{"compound": "trigonal RhCu2Al3", "space_group": "No. 164", "method": "BLYP", "formation energy from the elements [eV per atom]": -0.5}
{"compound": "NiCuAl2", "space_group": "R3m", "method": "r2SCAN+rVV10", "volume [Å3/atom]": 13}
{"compound": "alpha-WO3", "space_group": "No. 130", "system": "biaxial ε∥ = +1%, (001) plane", "method": "DFT-PBEsol", "maximum phonon frequency at Γ (simulation cell) [cm⁻¹]": 1057, "strain energy [meV/atom]": 1.011, "average in-plane stress (tensile positive) [GPa]": 1.450}
{"compound": "monoclinic Y3Sb2Se", "space_group": "No. 12", "method": "DFT (r2SCAN)", "unit-cell parameter a [angstrom]": 7.438, "lattice parameter b [angstrom]": 12.87, "c-axis lattice parameter [angstrom]": 4.288, "density ρ [g/cm³]": 5.833, "avg. NN distance rNN [angstrom]": 3.016, "mean separation ⟨d⟩ between antimony and its 6 closest neighbors [angstrom]": 3.049}